DFT results

Within r2SCAN+rVV10, RbUH2Br8 [P-1, #2] is found to have an average QTAIM charge of Rb of 0.88 e, an average QTAIM charge of U of 2.26 e, an average QTAIM charge of H of 0.19 e and an average QTAIM charge of Br of -0.44 e. Within r2SCAN+rVV10, FrLaS2 [P6_3/mmc, #194] is found to have a computed minimum direct energy gap of 2.98 eV, a computed band gap with SOC of 2.73 eV and a computed minimum direct band gap with spin-orbit coupling of 2.88 eV.